* tetragonal IrAu4Zn5 (P4/mmm), (101) face, terminated by AuZn over AuZn and IrZn: r²SCAN surface formation energy 1.3 J/m^2
* monoclinic RhBi2, (010) face, terminated by Bi over Rh: r²SCAN surface formation energy 0.8 J/m^2
* tetragonal Cu2FeSnS4 (I-42m), (001) face, terminated by a half-occupied layer of Cu over 2 S: r²SCAN surface formation energy 0.4 J/m^2
* rhombohedral ScCrN2 (R-3m), (10-11) face, terminated by a half-occupied layer of Cr over N: r²SCAN surface formation energy 2.5 J/m^2
* NiAs-type CrTe (P63/mmc), (0001) surface, ending in half a plane of Te over Cr: r²SCAN surface formation energy 0.6 J/m^2
* orthorhombic ScNiAl2 (Cmcm), (010) face, terminated by Sc over 2 Al: r²SCAN surface formation energy 1.6 J/m^2
* orthorhombic HgSnSe (Cmme), (110) face, terminated by a half-occupied layer of SnSe over Hg: r2SCAN+rVV10 surface formation energy 0.4 J/m^2
* C15 LaMg2 (Fd-3m), (111) surface, ending in half a plane of Mg over La: r²SCAN surface formation energy 1.0 J/m^2
* tetragonal CaTaRh2 (P4/mmm), (102) face, terminated by Rh over CaTa: r²SCAN surface formation energy 1.5 J/m^2
* orthorhombic InAsSe (Pnma), (001) face, terminated by Se over In: r2SCAN+rVV10 surface formation energy 0.2 J/m^2
* Ni5Al3 (Cmmm), (110) surface, ending in half a plane of NiAl over Ni: r²SCAN surface formation energy 2.3 J/m^2
* monoclinic SrP7 (P21/c), (001) face, terminated by P over P, P, P, P and P: r²SCAN surface formation energy 0.7 J/m^2
* NaIn (Fd-3m), (100) surface, ending in NaIn over NaIn: r²SCAN surface formation energy 0.5 J/m^2
* monoclinic La2NiIrO6 (P21/c), (11-3) face, terminated by O over 3 O: r²SCAN surface formation energy 1.3 J/m^2
* rhombohedral HfRh4Al3 (R-3m), (11-20) face, terminated by HfRh4Al3 over HfRh4Al3: r²SCAN surface formation energy 1.8 J/m^2
* triclinic Sb2S6O21 (P-1), (012) face, terminated by O (out of SbSO) over SO (out of SO4), 2 O, Sb (out of SbO), a half-occupied layer of O, O (out of SbO), SO, S, 3 O (out of SO4), O, 3 O, O, S2O6, SbS (out of SbSO) and SbSO: r2SCAN+rVV10 surface formation energy 0.3 J/m^2